With PBEsol+DMFT, we obtain for MnBeSe2 (I-42d, No. 122) (on the lattice of MgBeSe2) a calculated E_gap of 3.25 eV.

Calculations on ordered SnS0.75Te0.25 (Amm2, No. 38) (+0.8% biaxial strain in the (100) plane) with PBEsol yield a calculated E_gap of 0.00 eV.

Calculations on ZrPd2Cu (I4/mmm, No. 139) (-4.5% biaxial strain in the (110) plane, other dimensions held) with MS1 yield a calculated E_gap of 0.00 eV.

With PBEsol, we obtain for Hg3Zn4Te7 (R3m, No. 160) (-4.5% biaxial strain in the (0001) plane) a calculated E_gap of 0.00 eV.

Calculations on GeIBr2 (C2/m, No. 12) (at 1 GPa) with r2SCAN+D3(BJ) yield a calculated E_gap of 2.32 eV.

With r2SCAN+rVV10, we obtain for ordered Cd0.5Mg0.5Se (Pmmn, No. 59) (on the lattice of PbMgSe2) a calculated E_gap of 0.54 eV.

With AM05, we obtain for AuCu4In3 (P3m1, No. 156) a calculated E_gap of 0.00 eV.

With HSE06, we obtain for InNbO4 (P2/c) (-1.6% uniaxial strain along [100]) a calculated E_gap of 4.85 eV.

With HSE06, we obtain for ZrCoGe (Pnma, No. 62) (-2% uniaxial strain along [010]) a calculated E_gap of 0.00 eV.

Calculations on CsKNa2Mg4As4 (I4mm, No. 107) with WC yield a calculated E_gap of 0.83 eV.

With PBEsol, we obtain for Hg7S3Te4 (R3m) a calculated E_gap of 0.00 eV.

Calculations on LuBiO2 (R-3m, No. 166) with OFR2 yield a calculated E_gap of 0.00 eV.

Calculations on AlGaS2Te (Imm2, No. 44) with HSE06 yield a calculated E_gap of 2.94 eV.

With PBEsol+DMFT, we obtain for VCrP (P-31m) a calculated E_gap of 0.00 eV.

Calculations on Ruddlesden-Popper Ba4Zr3S10 (I4/mmm, No. 139) (+3% uniaxial strain along [110]) with PBE0 yield a calculated E_gap of 1.84 eV.

With r2SCAN, we obtain for Sc5RuPd4 (P4/mmm) a calculated E_gap of 0.00 eV.

Calculations on La3CuSnSe7 (P6_3, No. 173) with PBEsol yield a calculated E_gap of 1.35 eV.

Calculations on CdPb4Se3Te2 (Cm, No. 8) with HSE06 yield a calculated E_gap of 1.00 eV.

Calculations on LuIrFeB2 (I-4m2, No. 119) with LDA yield a calculated E_gap of 0.00 eV.

With HSE06, we obtain for CuNb13O33 (C2/m, No. 12) a calculated E_gap of 2.08 eV.

With r2SCAN, we obtain for ordered Sn0.75Ge0.25O2 (Immm, No. 71) (-2.4% biaxial strain in the (001) plane) a calculated E_gap of 2.26 eV.

Calculations on SbAlCl6 (C2/m, No. 12) (+1% biaxial strain in the (010) plane) with TASK yield a calculated E_gap of 4.65 eV.

With HSE06, we obtain for SnB2VO6 (R-3, No. 148) (-2.4% uniaxial strain along [0001]) (remark: doubtful: the k-points may have missed a band edge, or a crossing of bands) a calculated E_gap of 2.11 eV.

With TM, we obtain for SnF2O3S2 (P3_121, No. 152) a calculated E_gap of 0.33 eV.

With HSE06, we obtain for aluminum tantalate (Cmcm, No. 63) a calculated E_gap of 5.42 eV.

With r2SCAN, we obtain for Ag2CdGeTe4 (I-42m, No. 121) (-4.5% uniaxial strain along [100]) a calculated E_gap of 0.00 eV.

Calculations on Sr2PI (R-3m, No. 166) with PBEsol yield a calculated E_gap of 1.45 eV.

Calculations on Au7Cu2 (P-31m, No. 162) with PBEsol yield a calculated E_gap of 0.00 eV.

Calculations on scheelite-type KTcO4 (I41/a) (+1.6% biaxial strain in the (001) plane) with HSE06 yield a calculated E_gap of 4.79 eV.

Calculations on Pb2ZnS2Se (Cmc21) (-1.5% biaxial strain in the (001) plane, other dimensions held) with HSE06 yield a calculated E_gap of 1.47 eV.

With HSE06, we obtain for TlGeTe3 (P-31m, No. 162) a calculated E_gap of 0.00 eV.

Calculations on La3CeCu2O8 (Amm2, No. 38) (at 4 GPa) with BEEF-vdW yield a calculated E_gap of 0.00 eV.